First-principles data

Q: What does LDA give for CaLuS$_{2}$ (space group P4/mmm)?
A: The N(E) within ~0.2 eV of E$_{F}$ is 0.265 states/eV per atom and the average Fermi velocity is 8.390 10⁵ m/s.

Task: estimate the HSE result for TiIr$_{5}$P (space group P4/mmm).
Answer: N(E) within ~0.2 eV of E$_{F}$ 0.338 states/eV per atom, Hill shear modulus 174.0 GPa, E$_{VRH}$ 442.4 GPa, C11 519.6 GPa, C12 248.6 GPa and C13 199.2 GPa

Task: estimate the HSE result for TaH (tantalum monohydride) (space group Cccm).
Answer: N(E) within ~0.2 eV of E$_{F}$ 0.184 states/eV per atom and average Fermi velocity 7.973 10⁵ m/s

Task: estimate the AM05 result for Ba$_{2}$PtSi (space group R3m).
Answer: N(E) within ~0.2 eV of E$_{F}$ 0.745 states/eV per atom and average Fermi velocity 2.800 10⁵ m/s

Q: What does WC give for SrCaAuAg (space group F-43m)?
A: The N(E) within ~0.2 eV of E$_{F}$ is 0.734 states/eV per atom and the average Fermi velocity is 5.916 10⁵ m/s.

Task: estimate the HSE result for Ta$_{2}$NiAl$_{3}$ (space group R-3m).
Answer: N(E) within ~0.2 eV of E$_{F}$ 0.308 states/eV per atom

Task: estimate the PBEsol+SOC result for VMnIrNi (space group Pmmm) (uniaxial ε_[100] = +2%, ε$_{⊥}$ = 0) (remark: doubtful).
Answer: N(E) within ~0.2 eV of E$_{F}$ 0.997 states/eV per atom, maximum spin magnetic moment on a single atom 2.621 μ_B and largest magnitude of the atomic orbital moment μ$_{L}$ 0.034 μ_B

Task: estimate the r2SCAN+rVV10 result for Hf$_{3}$NbC$_{4}$ (space group Cmmm).
Answer: N(E) within ~0.2 eV of E$_{F}$ 0.189 states/eV per atom

Task: estimate the MS-PBEl result for TaVGa$_{2}$ (space group Amm2).
Answer: N(E) within ~0.2 eV of E$_{F}$ 0.328 states/eV per atom and average Fermi velocity 3.609 10⁵ m/s

Q: What does vdW-DF-cx give for Pb3SiGe4 (space group R3m) (on the lattice of Sn3SiGe4)?
A: The N(E) within ~0.2 eV of E$_{F}$ is 0.258 states/eV per atom.

Q: What does BEEF-vdW give for L12 TaRh$_{3}$ (space group Pm-3m)?
A: The N(E) within ~0.2 eV of E$_{F}$ is 0.584 states/eV per atom and the average Fermi velocity is 4.959 10⁵ m/s.

Task: estimate the GGA-PBEsol result for Ba2IrZnO6 (space group Fm-3m, cubic) (remark: not the ground state; doubtful: two programs disagree under PBEsol).
Answer: N(E) within ~0.2 eV of E$_{F}$ 0.382 states/eV per atom and degree of spin polarisation around E$_{F}$ 36.09 %

Task: estimate the optB86b-vdW result for Cd$_{4}$SSe$_{3}$ (space group Pmmm).
Answer: N(E) within ~0.2 eV of E$_{F}$ 0.265 states/eV per atom

Q: What does BLYP give for Co2PdSn4 (space group R-3m)?
A: The N(E) within ~0.2 eV of E$_{F}$ is 0.737 states/eV per atom.

Q: What does MS2 give for FeSi2 (space group P4/mmm) (-2.4% biaxial strain in the (001) plane, other dimensions held)?
A: The N(E) within ~0.2 eV of E$_{F}$ is 0.351 states/eV per atom, the average Fermi velocity is 2.923 10⁵ m/s, the strain energy E$_{s}$ is 22.38 meV per atom and the average in-plane normal stress (+ tensile, − compressive) is -12.82 GPa.

Task: estimate the r2SCAN-L result for Au2AgGa (space group I4/mmm).
Answer: N(E) within ~0.2 eV of E$_{F}$ 0.353 states/eV per atom and average Fermi velocity 9.732 10⁵ m/s